Computed values

DFT (r2SCAN) gives zincblende boron arsenide (uniaxial [001] strain of -1.5%) a lowest zone-center optical phonon frequency (negative if imaginary) of 702.7 cm^-1.
rVV10 predicts that TiPt2Se6 (P-3m1) (at 2 GPa) has a lowest zone-center optical phonon frequency (negative if imaginary) of 31.78 cm^-1.
DFT (r2SCAN) gives beta-bismuth tetratitanate (biaxially strained by +2% in the (001) plane) a lowest zone-center optical phonon frequency (negative if imaginary) of -70.57 cm^-1.
rev-vdW-DF2 predicts that r-boron nitride has a lowest zone-center optical phonon frequency (negative if imaginary) of 741.0 cm^-1 and a directionally averaged lattice thermal conductivity at 300 K without isotope scattering of 295.8 W m⁻¹ K⁻¹.
DFT (r2SCAN) gives tetragonal gallium(III) telluride (I41md) (biaxially strained by -0.75% in the (001) plane) a lowest zone-center optical phonon frequency (negative if imaginary) of 34.24 cm^-1, an average high-frequency dielectric constant of 7.082 and a directionally averaged long-wavelength refractive index of 2.661.
DFT (r2SCAN) predicts that monoclinic BaCa3Zn4Ge4 (C2/m) (uniaxial [001] strain of -1.6%) has a lowest zone-center optical phonon frequency (negative if imaginary) of 60.87 cm^-1.
optB88-vdW predicts that SnTeS4 (P2/m) has a lowest zone-center optical phonon frequency (negative if imaginary) of 64.10 cm^-1.
DFT (r2SCAN) gives monoclinic Ga5P2As3 (C2) (with the lattice vectors of In5P2As3) a lowest zone-center optical phonon frequency (negative if imaginary) of 91.32 cm^-1.
DFT-PBEsol predicts that tetragonal Hf2VRu (P4/mmm) (remark: not the ground state) has a lowest zone-center optical phonon frequency (negative if imaginary) of 96.28 cm^-1.
DFT-PBEsol gives rhombohedral AlBN2 (R3m) (uniaxial [0001] strain of +1.5%) a lowest zone-center optical phonon frequency (negative if imaginary) of 153.6 cm^-1, an orientation-averaged phonon thermal conductivity at 300 K of 44.43 W m⁻¹ K⁻¹, a lattice thermal conductivity κ_⊥ (normal to c) at 300 K of 50.64 W m⁻¹ K⁻¹ and a directionally averaged lattice thermal conductivity at 300 K without isotope scattering of 45.20 W m⁻¹ K⁻¹.
hybrid DFT (HSE06) predicts that RbIO3 (R3m) has a lowest zone-center optical phonon frequency (negative if imaginary) of 69.53 cm^-1.
DFT (r2SCAN) predicts that orthorhombic ScSbO4 (Cmmm) has a lowest zone-center optical phonon frequency (negative if imaginary) of 122.9 cm^-1, an orientation-averaged phonon thermal conductivity at 300 K of 36.48 W m⁻¹ K⁻¹ and a directionally averaged lattice thermal conductivity at 300 K without isotope scattering of 36.69 W m⁻¹ K⁻¹.
rVV10 predicts that monoclinic PtInF6 (C2/m) has a lowest zone-center optical phonon frequency (negative if imaginary) of 61.44 cm^-1.
DFT-PBEsol gives KGaO2 (Pna21) a lowest zone-center optical phonon frequency (negative if imaginary) of 63.23 cm^-1, an average high-frequency dielectric constant of 3.170 and a directionally averaged long-wavelength refractive index of 1.780.
DFT-PBEsol predicts that vacancy-ordered double perovskite cesium hafnium bromide (Fm-3m) has a lowest zone-center optical phonon frequency (negative if imaginary) of 30.02 cm^-1.
DFT (r2SCAN) predicts that Nb2Ta3 (C2/m) has a lowest zone-center optical phonon frequency (negative if imaginary) of 71.71 cm^-1.